DFT results

| compound | theory | remark | energy difference between substitutional N and the most stable state of N there [eV] | energy difference between interstitial N and the most stable state of N there [eV] |
|---|---|---|---|---|
| N diffusion along the Σ5 (001) twist grain boundary in fcc Cu | r2SCAN meta-GGA | this method missed its lab check | 0.65 | 0.00 |